First-principles data

According to ωB97X-D3(BJ), gaseous Nb(O)H2⁻ (triplet, anion of: dihydridooxoniobium) has a zero-point energy of 0.322 eV.
At the ωB97X-D3(BJ) level, gaseous Zn(O2CH)⁺ (singlet, cation of: (formato)zinc) shows a zero-point energy of 0.651 eV, a lowest harmonic vibrational frequency of 371 cm-1 and a highest vibrational frequency in the harmonic approximation of 3161 cm-1.